Simulation summary

HSE06 gives a C_Y center in cubic yttrium oxide (Wyckoff 24d, x = 0.28, y = 0, z = 0.25) an emission width at 300 K (hole capture at charge -2) of 0.91 eV.